Calculated properties

Th3Cd2C (Cmmm, orthorhombic); r2SCAN meta-GGA; volume per atom 25.5 Å^3/atom
RbPt2Se3 (R-3m, rhombohedral); r2SCAN meta-GGA; high-frequency dielectric constant 8.67
Sn2As12P7 (P-3, trigonal), wavelength: 633, thickness: 10; r²SCAN, for the best-conducting or the mean polarisation (remark: above a zero of ε1 at 0.77 eV that is too damped to count); first plasmon energy E_p (best-conducting or mean polarisation) 18.82 eV
KNbOBr4 (C2, monoclinic); optB86b-vdW; volume per atom 27.1 Å^3/atom
VBr3 (R-3); HSE06 hybrid DFT; calculated bandgap energy 2.48 eV
LaAlSn2 (Cmcm); r2SCAN meta-GGA; minimum eigenvalue of the electron-phonon resistivity tensor ρ_e-ph at room temperature 21.28 μΩ·cm; ρ_max/ρ_min over crystal directions 3.91; phonon-limited resistivity at 77 K from the Ziman formula (r2SCAN) 7.33 μΩ·cm; r2SCAN relative temperature coefficient of the electron-phonon resistivity, d(ln ρ)/dT, at room temperature 0.346 % per K; r2SCAN Drude scattering time τ at room temperature 5.1 fs; intraband plasma energy at the r2SCAN level 5.22 eV
Si2P6O3F2 (P2, monoclinic); r²SCAN+rVV10; calculated E_P at the smallest direct gap 1.97 eV
Lu2CdTe4 (Fd-3m, cubic); r²SCAN+rVV10; formation energy per atom -1.25 eV atom⁻¹
CsRbAu (Cmcm, orthorhombic), wavelength: 555, thickness: 200; PBEsol, from the optical spectrum; Drude plasma frequency 2.34 eV
hafnium(III) bromide (P63/mcm, hexagonal); r²SCAN+rVV10; formation energy per atom -1.48 eV atom⁻¹
Zr5OsSn2 (I4/mcm, tetragonal); r²SCAN+rVV10; formation energy per atom -0.56 eV atom⁻¹
LaRuSiH (P4/nmm, tetragonal); r2SCAN meta-GGA; electrical resistivity of a square nanowire 8 nm wide at room temperature (r2SCAN) 80.8 μΩ·cm
Ca3Sb2Te2S4 (R-3m, rhombohedral); r²SCAN+rVV10; r2SCAN Boltzmann-equation mean phonon linewidth relative to frequency at room temperature 2.1 %; κ-weighted median phonon MFP (r2SCAN, BTE, 300 K) 21.0 nm; r2SCAN-BTE orientationally averaged lattice thermal conductivity at room temperature in the isotopically pure limit 2.41 W/(m K)
TlLuS2 (P-3m1, trigonal); r²SCAN+rVV10; volume per atom 24.9 Å^3/atom
silver hexacyanocobaltate(III) (P-31m, trigonal); TASK; calculated TASK lowest direct band gap minus fundamental band gap 0.18 eV
dithallium tritelluride (Cmcm, orthorhombic); r2SCAN meta-GGA; net magnetic moment μ 0.00 μB/atom
KGe7As8P3 (Pmc21, orthorhombic); r2SCAN meta-GGA; high-frequency dielectric constant 7.83
PaRu3C (Pm-3m, cubic); r2SCAN meta-GGA; formation energy per atom -0.33 eV atom⁻¹
Os2Au3GaAl2 (P4/mmm, tetragonal); DFT (PBEsol); ρ(300 K) 11.4 μΩ·cm
RbNaZnTe2 (C2/m); r²SCAN+rVV10; calculated bandgap energy 2.46 eV
YNi2Si2 (I4/mmm, tetragonal); r2SCAN meta-GGA; formation energy per atom -0.87 eV atom⁻¹
ZrBeP (P4/nmm, tetragonal), wavelength: 633, thickness: 10; DFT (PBEsol); lowest plasma energy ħω_p over all polarisations 4.83 eV; power reflection coefficient at 633 nm 57 %; Q_LSP (−ε′/ε″) at 633 nm 0.00; L* 81; a* -1; b* 2
KNi3Bi4As (P6/mmm, hexagonal); r2SCAN meta-GGA; maximum local moment m_max 0.11 μ_B; magnetic polarization J 0.02 T; Fermi-level spin polarization magnitude 9 %; energy of the lowest non-ferromagnetic order relative to the ferromagnetic state 2.4 meV per magnetic atom
ScNiSi2 (111) surface (Cmcm, orthorhombic), ISPIN = 1; r2SCAN meta-GGA; electron work function 4.24 eV